Simulation summary

Crystal; Space group; Functional; Result
PdCr3Te8; R-3m, No. 166; r2SCAN+rVV10; "avg. Bader vol. (Pd) 17.6 Å³; avg. Bader vol. (Cr) 11.8 Å³; avg. Bader vol. (Te) 33.3 Å³"
Rb2ZnMnF6; Fm-3m, No. 225; r2SCAN+U; "avg. Bader vol. (Rb) 22.3 Å³; avg. Bader vol. (Zn) 8.5 Å³; avg. Bader vol. (Mn) 9.7 Å³; avg. Bader vol. (F) 13.7 Å³"
SrCaZn2Ge2; P-3m1, No. 164; r2SCAN meta-GGA; "avg. Bader vol. (Sr) 20.0 Å³; avg. Bader vol. (Ca) 14.4 Å³; avg. Bader vol. (Zn) 20.2 Å³; avg. Bader vol. (Ge) 31.5 Å³"
HfZr8; P6/mmm, No. 191; r2SCAN meta-GGA; "avg. Bader vol. (Hf) 21.6 Å³; avg. Bader vol. (Zr) 23.1 Å³"
Cs3(B12Cl12)I; R-3m, No. 166; r2SCAN meta-GGA; "avg. Bader vol. (Cs) 43.0 Å³; avg. Bader vol. (B) 5.7 Å³; avg. Bader vol. (I) 73.1 Å³; avg. Bader vol. (Cl) 32.3 Å³"
AuSn4SeS2; P2/m, No. 10; r2SCAN meta-GGA; "avg. Bader vol. (Au) 27.0 Å³; avg. Bader vol. (Sn) 21.8 Å³; avg. Bader vol. (Se) 28.3 Å³; avg. Bader vol. (S) 25.7 Å³"
SiSF2; Pnna; r2SCAN+rVV10; "avg. Bader vol. (Si) 3.9 Å³; avg. Bader vol. (S) 33.1 Å³; avg. Bader vol. (F) 17.3 Å³"
VRuRhPt; Pmmm, No. 47; r2SCAN meta-GGA; "avg. Bader vol. (V) 9.0 Å³; avg. Bader vol. (Ru) 14.5 Å³; avg. Bader vol. (Rh) 14.5 Å³; avg. Bader vol. (Pt) 16.9 Å³"
BaGaAl; C2; r2SCAN meta-GGA; "avg. Bader vol. (Ba) 30.7 Å³; avg. Bader vol. (Ga) 32.5 Å³; avg. Bader vol. (Al) 25.0 Å³"
YFe6Sn6; P6/mmm, No. 191; r2SCAN meta-GGA; "avg. Bader vol. (Y) 15.4 Å³; avg. Bader vol. (Fe) 13.7 Å³; avg. Bader vol. (Sn) 21.7 Å³"
LaYPd4Si4; P4/mmm; r2SCAN meta-GGA; "avg. Bader vol. (La) 20.4 Å³; avg. Bader vol. (Y) 15.3 Å³; avg. Bader vol. (Pd) 19.1 Å³; avg. Bader vol. (Si) 16.1 Å³"
SrPd2Sn; Pnma, No. 62; r2SCAN meta-GGA; "avg. Bader vol. (Sr) 19.3 Å³; avg. Bader vol. (Pd) 24.3 Å³; avg. Bader vol. (Sn) 23.0 Å³"